Computed values

r2SCAN+rVV10 run on vacuum-separated Hf0.5Zr0.5O2 (001) slab containing 6 cation planes and constructed from the non-centrosymmetric orthorhombic structure (space group Pca2_1), polar axis c, Hf and Zr in alternate planes, with 1 NH3 taken up on each face per 26 Å² cell, faces named by its polarization as cut (remark: not checked against measurements; the film left that phase as it relaxed, and what it became depends on the search) finished: mean cation Bader charge in cation layer 1 (counted from the polarization's positive face) = 2.58 e, mean cation Bader charge in cation layer 2 (counted from the polarization's positive face) = 2.65 e, mean cation Bader charge in cation layer 3 (counted from the polarization's positive face) = 2.66 e, mean cation Bader charge in cation layer 4 (counted from the polarization's positive face) = 2.66 e, mean cation Bader charge in cation layer 5 (counted from the polarization's positive face) = 2.65 e, mean cation Bader charge in cation layer 6 (counted from the polarization's positive face) = 2.58 e
r2SCAN+rVV10 run on a free-standing (011) film of 8 cation layers cut from monoclinic (P21/c) HfO2, with 1 × (O replaced by 2 F) on each face per 37 Å² cell (remark: not checked against measurements) finished: mean cation Bader charge in cation layer 1 (counted from the surface, mean of both faces) = 2.66 e, mean cation Bader charge in cation layer 2 (counted from the surface, mean of both faces) = 2.66 e, mean cation Bader charge in cation layer 3 (counted from the surface, mean of both faces) = 2.65 e, mean cation Bader charge in cation layer 4 (counted from the surface, mean of both faces) = 2.65 e
r2SCAN+rVV10 run on freestanding corundum-type Al2O3 (α phase, R-3c) nanosheet with (0001) faces and a thickness of 8 cation layers, indexed on a 4.8 × 4.8 × 13.0 Å cell, with 2 HF taken up on each face per 20 Å² cell (remark: not checked against measurements; sensitive to the arrangement of H) finished: mean cation Bader charge in cation layer 1 (counted from the face with the higher vacuum level) = 2.52 e, mean cation Bader charge in cation layer 2 (counted from the face with the higher vacuum level) = 2.52 e, mean cation Bader charge in cation layer 3 (counted from the face with the higher vacuum level) = 2.52 e, mean cation Bader charge in cation layer 4 (counted from the face with the higher vacuum level) = 2.52 e, mean cation Bader charge in cation layer 5 (counted from the face with the higher vacuum level) = 2.52 e, mean cation Bader charge in cation layer 6 (counted from the face with the higher vacuum level) = 2.52 e
r2SCAN+rVV10 run on M-phase (P21/c) ZrO2 (-111) film with 5 layers of metal ions and vacuum on both sides, in-plane lattice relaxed, with areas as cut, bare (remark: not checked against measurements) finished: mean cation Bader charge in cation layer 1 (counted from the surface, mean of both faces) = 2.64 e, mean cation Bader charge in cation layer 2 (counted from the surface, mean of both faces) = 2.67 e, mean cation Bader charge in cation layer 3 (counted from the surface, mean of both faces) = 2.67 e
r2SCAN+rVV10 run on unsupported ultrathin film of rutile-phase GeO2 (P42/mnm) consisting of 4 cation planes parallel to (110), at +2% biaxial strain, bare (remark: not checked against measurements) finished: mean cation Bader charge in cation layer 1 (counted from the surface, mean of both faces) = 2.48 e, mean cation Bader charge in cation layer 2 (counted from the surface, mean of both faces) = 2.56 e
r2SCAN+rVV10 run on unsupported ultrathin film of rutile-phase TiO2 (P42/mnm) consisting of 10 cation planes parallel to (001), 2×2 cell, with 4 HCl taken up on each face per 84 Å² cell (remark: not checked against measurements) finished: mean cation Bader charge in cation layer 1 (counted from the surface, mean of both faces) = 2.25 e, mean cation Bader charge in cation layer 2 (counted from the surface, mean of both faces) = 2.35 e, mean cation Bader charge in cation layer 3 (counted from the surface, mean of both faces) = 2.35 e, mean cation Bader charge in cation layer 4 (counted from the surface, mean of both faces) = 2.36 e, mean cation Bader charge in cation layer 5 (counted from the surface, mean of both faces) = 2.36 e
r2SCAN+rVV10 run on a free-standing (001) film of 2 cation layers cut from β (C2/m) Ga2O3, indexed on a 12.2 × 3.0 × 5.8 Å cell, bare (remark: not checked against measurements; the film left that phase as it relaxed, and what it became depends on the search) finished: mean cation Bader charge in cation layer 1 (counted from the surface, mean of both faces) = 1.91 e
r2SCAN+rVV10 run on (0001) slab in vacuum with 3 cation layers cleaved from bulk wurtzite GaN (space group P6_3mc), 2×2 cell, with 1 × (N³⁻ added on the positive face and N³⁻ taken off on the negative face) per 35 Å² cell (remark: not checked against measurements) finished: mean cation Bader charge in cation layer 1 (counted from the polarization's positive face) = 1.54 e, mean cation Bader charge in cation layer 2 (counted from the polarization's positive face) = 1.61 e, mean cation Bader charge in cation layer 3 (counted from the polarization's positive face) = 1.47 e